First-principles data

HSE run on hexagonal BN, N–H complex (N_B–Hᵢ), at the measured lattice, charge -2, spin 1/2, about C1 symmetry, nucleus: N with 1 N at 1.35 Å and 2 B at 1.44 to 1.51 Å, 1.35 Å from the atom with the most spin finished: smallest-magnitude principal value of the ¹⁴N hyperfine tensor = 23.2 MHz, principal component of A(¹⁴N) with the second-largest magnitude = 23.6 MHz, ¹⁴N HFC tensor principal value of greatest magnitude = 85.5 MHz, core polarisation term of the ¹⁴N isotropic HFCC = -19.6 MHz